orthorhombic Ti$_3$ZnGa$_4$Al$_2$ [Cmmm] was studied in DFT-r2SCAN, where its density equals 5.89 g/cm³, its energy above competing phases equals 12 meV/atom, its cohesive energy equals 3.85 eV/atom and its states at Fermi level equals 0.39 per eV per atom.
Within DFT-PBE, orthorhombic Ca$_2$AuZnGe$_2$ [Pmc2$_1$] is found to have a density of 5.99 g/cm³, an energy above competing phases of 39 meV/atom, a cohesive energy of 3.17 eV/atom and a states at Fermi level of 0.42 per eV per atom.
As measured, Sr2RhH5 (fluorite-type metal lattice, Fm-3m) has a density of 4.2 g/cm³. orthorhombic Sr$_2$RhH$_5$ [Pmn2$_1$] was studied in r²SCAN+rVV10, where its density equals 4.32 g/cm³, its energy above competing phases equals -7 meV/atom and its cohesive energy equals 3.34 eV/atom.
In the lab, LaSCl (orthorhombic, α-CeSI type, Pbca) shows a density of 4.16 g/cm³ (X-ray density, X-ray powder diffraction). Within DFT-PBE, LaSCl [Pnma] is found to have a density of 4.72 g/cm³, an energy above competing phases of 78 meV/atom and a cohesive energy of 5.18 eV/atom.
SrLaNiO4 [Cmcm] was studied in DFT-r2SCAN, where its density equals 6.43 g/cm³, its energy above competing phases equals -9 meV/atom and its cohesive energy equals 5.76 eV/atom.
hexagonal MnCoGe [P$\bar{6}$2m] was studied in DFT-r2SCAN, where its density equals 7.86 g/cm³, its energy above competing phases equals -5 meV/atom, its cohesive energy equals 4.18 eV/atom and its states at Fermi level equals 0.27 per eV per atom.
Within DFT-PBE, hexagonal WRe$_2$ [P6/mmm] is found to have a density of 19.70 g/cm³, an energy above competing phases of 301 meV/atom, a cohesive energy of 7.73 eV/atom and a states at Fermi level of 1.07 per eV per atom.
Within DFT-r2SCAN, Hg6Si3Te11 [P1] (no spin) is found to have a density of 6.38 g/cm³ and a cohesive energy of 2.20 eV/atom.
In the lab, PbF2 (Pnma) shows a density of 8.24 g/cm³ (orthorhombic, 298 K) and a cohesive energy of 244.2 kcal/mol (PbCl2 type). orthorhombic lead difluoride was studied in r²SCAN+rVV10, where its density equals 8.72 g/cm³ and its cohesive energy equals 4.22 eV/atom.
Within DFT-r2SCAN, monoclinic W$_2$Re$_3$Co$_3$B$_4$ [Pm] is found to have a density of 15.16 g/cm³, an energy above competing phases of 106 meV/atom, a cohesive energy of 6.67 eV/atom and a states at Fermi level of 0.50 per eV per atom.
In the lab, TiO2 (rutile, P42/mnm) shows a density of 4.17 g/cm³ and a cohesive energy of 6.63 eV per atom. Within DFT-r2SCAN, TiO2 [Fd-3m] is found to have a density of 1.83 g/cm³ and a cohesive energy of 6.64 eV/atom.
Within DFT-r2SCAN, orthorhombic rubidium germanium tribromide [Pna2$_1$] is found to have a density of 3.69 g/cm³, an energy above competing phases of -12 meV/atom and a cohesive energy of 2.92 eV/atom.
Within r²SCAN+D4, CuAuCl4 [P2/c] is found to have a density of 4.66 g/cm³ and an energy above competing phases of 34 meV/atom.
Measurements on TlF (α) find a density of 8.36 g/cm³. cubic thallous fluoride [P2$_1$3] was studied in optB86b-vdW, where its density equals 8.66 g/cm³.
monoclinic Ca$_2$Y$_2$BeN$_4$ [C2/m] was studied in DFT-r2SCAN, where its density equals 4.05 g/cm³, its energy above competing phases equals 48 meV/atom and its cohesive energy equals 5.39 eV/atom.
Within r²SCAN+rVV10, tetragonal Rb$_2$AgFeBr$_6$ [I4/m] is found to have a density of 4.55 g/cm³, an energy above competing phases of 7 meV/atom and a cohesive energy of 3.06 eV/atom.
Within r²SCAN+U, orthorhombic PdMoF$_7$ [Imma] is found to have a density of 3.74 g/cm³ and an energy above competing phases of 36 meV/atom.
Within r²SCAN+U+rVV10, W2I3Cl3 [P-62m] is found to have a density of 5.03 g/cm³.
Within r²SCAN+rVV10, rhombohedral Y$_2$CuCoO$_6$ [R$\bar{3}$] is found to have a density of 6.34 g/cm³, an energy above competing phases of 48 meV/atom and a cohesive energy of 5.96 eV/atom.
Within DFT-r2SCAN, monoclinic Gd$_2$AlGe$_2$ [C2/c] is found to have a density of 7.46 g/cm³, an energy above competing phases of -11 meV/atom, a cohesive energy of 4.67 eV/atom and a states at Fermi level of 0.22 per eV per atom.
Within DFT-PBE, A15 V3Pd [Pm-3n] is found to have a density of 7.73 g/cm³, an energy above competing phases of -25 meV/atom, a cohesive energy of 5.10 eV/atom and a states at Fermi level of 1.72 per eV per atom.
Within DFT-r2SCAN, orthorhombic RbPaF$_6$ [Cmme] is found to have a density of 4.96 g/cm³, an energy above competing phases of -38 meV/atom and a cohesive energy of 5.42 eV/atom.
Within r²SCAN+rVV10, orthorhombic Cd$_3$GaSb$_3$ [Pna2$_1$] is found to have a density of 6.16 g/cm³, an energy above competing phases of 88 meV/atom, a cohesive energy of 2.22 eV/atom and a states at Fermi level of 0.06 per eV per atom.
orthorhombic Ba$_3$Al$_2$Sn$_2$ [Immm] was studied in DFT-r2SCAN, where its density equals 4.62 g/cm³, its energy above competing phases equals -12 meV/atom, its cohesive energy equals 3.47 eV/atom and its states at Fermi level equals 0.35 per eV per atom.
Within r²SCAN+rVV10, monoclinic BaLu$_2$Te$_4$ [C2/m] is found to have a density of 6.35 g/cm³ and a cohesive energy of 4.76 eV/atom.
Within DFT-r2SCAN, tetragonal BaRu$_2$Ge$_2$ [I4/mmm] is found to have a density of 7.56 g/cm³, an energy above competing phases of 26 meV/atom, a cohesive energy of 4.99 eV/atom and a states at Fermi level of 0.37 per eV per atom.
Within r²SCAN+rVV10, orthorhombic Rb$_2$LiBr$_3$ [Cmcm] is found to have a density of 3.63 g/cm³, an energy above competing phases of 1 meV/atom and a cohesive energy of 3.19 eV/atom.
LaTh2FeSb6 [C222] was studied in DFT-r2SCAN, where its density equals 8.11 g/cm³, its cohesive energy equals 4.40 eV/atom and its states at Fermi level equals 0.331 per eV per atom.
Within DFT-r2SCAN, ThZnSbN [P4/nmm] is found to have a density of 8.48 g/cm³, an energy above competing phases of -67 meV/atom and a cohesive energy of 4.85 eV/atom.
As measured, Cd3N2 (Ia-3) has a density of 7.67 g/cm³. Cd3N2 [R-3c] was studied in DFT-r2SCAN, where its density equals 7.78 g/cm³, its cohesive energy equals 2.12 eV/atom and its states at Fermi level equals 0.037 per eV per atom.
monoclinic Tl$_4$SnSe$_3$S [Cc] was studied in r²SCAN+rVV10, where its density equals 7.35 g/cm³, its energy above competing phases equals 12 meV/atom and its cohesive energy equals 3.15 eV/atom.
Within DFT-r2SCAN, rhombohedral Li$_3$PtPb [R3m] is found to have a density of 8.36 g/cm³, an energy above competing phases of 21 meV/atom, a cohesive energy of 3.12 eV/atom and a states at Fermi level of 0.25 per eV per atom.